DFT results

Ba2LaSbO6 (R-3), +0.75% shear strain between [1-100] and [11-20]
functional: r2SCAN
mean nearest-neighbor separation: 2.190 angstrom
shortest La–X distance (X in the first shell): 2.358 angstrom
longest La–X distance (X = first-shell neighbor): 2.365 angstrom

Cr3C2 (Pnma)
functional: PBE
ΔE<sub>f</sub>: -0.17 eV per atom
lab value: formation enthalpy = -85.35 kJ/mol

tetragonal Tl<sub>2</sub>In<sub>2</sub>IClBr<sub>2</sub> (P4mm, tetragonal), -3.6% uniaxial strain along [110]
functional: PBE
calculated minimum direct band gap: 1.406 eV

β-Ti, at 20 GPa
functional: WC
mean density of states in a window of roughly ±0.2 eV centred on E<sub>F</sub>: 1.839 states/eV per atom
Fermi-surface average of v<sub>F</sub>: 3.535 10⁵ m/s